Simulation summary

- NH3 adsorbed on Ru(0001) precovered with 13.8 O per nm², 1.02 nm² cell: RPBE//rev-vdW-DF2 (remark: the same calculation in rev-vdW-DF2 missed its lab check on clean surfaces) adsorption energy (negative if bound) 0.14 eV, change in adsorption energy from the clean surface (positive if weaker) 0.79 eV
- MoOCl4 adsorbed on Mo(321) already carrying 7.2 Cl adatoms per square nanometre, 1.11 nm² cell: RPBE//rev-vdW-DF2 (remark: the same calculation in rev-vdW-DF2 missed its lab check on clean surfaces; an adsorbed state may be short-lived; it may split as it lands) adsorption energy (negative if bound) 0.50 eV, change in adsorption energy from the clean surface (positive if weaker) 5.15 eV
- adsorbed SiCl4 on Si-terminated CoSi2(111) carrying 5.4 pre-adsorbed Co per nm², 1.12 nm² cell: RPBE//rev-vdW-DF2 (remark: the same calculation in rev-vdW-DF2 missed its lab check on clean surfaces) adsorption energy (negative if bound) 0.15 eV
- Rh(Me-amd)(CO)2 adsorbed on Rh(111) precovered with 10.2 O per nm², 1.57 nm² cell, Me-amd: N,N'-dimethylacetamidinate: rev-vdW-DF2 (remark: this method missed its lab check on clean surfaces) adsorption energy (negative if bound) -1.79 eV
- ZrCp(NMe2)3 adsorbed on bare GaN(10-10), coverage 0.55 per nm², intact: RPBE-D3//r²SCAN+rVV10 (remark: not checked against measurements; partly dissociated, with a bond stretched by over 18%) adsorption energy (negative if bound) -3.33 eV
- IrCl3 adsorbed on Ir(111) precovered with 7.8 Si per nm², 1.03 nm² cell: r²SCAN+rVV10//rev-vdW-DF2 (remark: the same calculation in rev-vdW-DF2 missed its lab check on clean surfaces; the surface itself rearranges; a pose with a barely broken bond is lower; an adsorbed state may be short-lived; it may split as it lands) adsorption energy (negative if bound) -5.43 eV